{"compound": "As dangling bond (backed by two Ga and one As) near the interface of Al2O3 on As-terminated GaAs(001)", "system": "1.2 Å into the GaAs from interface 1, the upper As-terminated (001) face of GaAs against Al2O3, total charge +1, reaction: As-H + H in a bond of the channel → bare As + H2", "method": "HSE06", "remark": "one path at one site in one model; a route with other bond changes is lower; the bonds that change differ from those named; an end point may not be fully relaxed; not checked against measurements", "transition state energy (ETS) with respect to the isolated neutral DB, gaseous H2 and a hole at the GaAs valence band edge [eV]": 1.59}